Calculated properties

Task: estimate the PBEsol result for Li_Zn in VZn3Ga3 in R-3m (1/12 substitution).
Answer: substitution energy -0.14 eV

Q: What does vdW-DF-C09 give for the (010) face of LaSc2Ga4 in Immm (thickness t = 8.3 Å)?
A: The calculated band-gap energy is 0.00 eV.

Q: What does LDA give for the (010) face of Ti2Ni in Cmcm (thickness t = 8.6 Å)?
A: The work function Φ is 3.53 eV.

Q: What does r2SCAN give for neutral H_i in dolomite-type CaB2SnO6 (supercell size: 40 atoms)?
A: The maximum atomic displacement in the host lattice is 0.790 Å.

Q: What does HSE06 give for Na substituting for Sr in Sr2Zn7Al in C222 (1 in 6)?
A: The substitution energy is 1.40 eV.

Task: estimate the PBEsol result for neutral V_Bi in MgMnBi2S4Cl2 in C2/m (30-atom supercell, referenced to the pure elements) (remark: not the ground state).
Answer: formation energy E_f 1.51 eV

Task: estimate the WC result for YNbN2O in Pmc21 (remark: doubtful).
Answer: CBM effective mass 1.08 m₀

Q: What does r2SCAN+rVV10 give for an atomically thin sheet of ZrSSe in P2/m (1L)?
A: The electron affinity (EA) is 5.31 eV.

Q: What does PBEsol give for neutral V_Ru in RuCu5 in C2/m (30-atom supercell, Ru-rich conditions)?
A: The formation energy E_f is 0.96 eV.

Q: What does PET-OMat-S (machine-learned potential) give for the (101) face of YV2Al4 in I4/mmm (thickness t = 12.3 Å)?
A: The surface energy γ is 1.63 J m⁻².

Q: What does HSE06 give for ordered Cd0.25Hg0.75S0.25Te0.75 in Pmm2?
A: The calculated HOMO-LUMO gap is 0.159 eV.

Q: What does HLE17 give for the (100) surface of Ag3AsSe4 in Pmn21 (8.0 Å film)?
A: The calculated E_g (direct) is 1.735 eV.